At the rev-vdW-DF2 level, the bimolecular surface reaction of Al(CH3)3Br and MoO2Br adsorbates to Al(CH3)2Br and MoO2(CH3)Br adsorbates on the (321) face of molybdenum (remark: this method missed its lab check; the program warned about an electronic state; close to its periodic image, so may depend on the cell's size; the path may rise further; only an estimate, as no saddle converged; further bonds break past the saddle) shows a ΔE‡ from the separately adsorbed reactants of 0.37 eV.
At the RPBE//rev-vdW-DF2 level, the reaction Ru(acac)2(CO)2* + H* → Ru(acac)(CO)2* + Hacac* on Ru(0001) precovered with 5.0 H per nm² (1.59 nm² cell, Hacac: acetylacetone (enol), acac: acetylacetonate) (remark: the search may have missed a lower arrangement of the layer; only an estimate, as no saddle converged) shows a ΔE‡ from the separately adsorbed reactants of 1.25 eV.